Computed values

We ran EAM (force field) on Zr4Cu3 (I4/mmm, No. 139) (remark: without LO-TO splitting) and found that its highest Γ-point phonon frequency is 235 1/cm.

When TaW5Mo (Fmm2, No. 42) is calculated with MACE-MPA-0 (machine-learned potential) (remark: without LO-TO splitting), the highest Γ-point phonon frequency is 220 1/cm.

When CrMnAl2 (P4/mmm, No. 123) is calculated with DFT (PBEsol) (remark: without LO-TO splitting), the highest Γ-point phonon frequency is 358 1/cm.

We ran MACE-MPA-0 (machine-learned potential) on Sr3BiO6 (R-3, No. 148) (remark: without LO-TO splitting) and found that its highest Γ-point phonon frequency is 580 1/cm.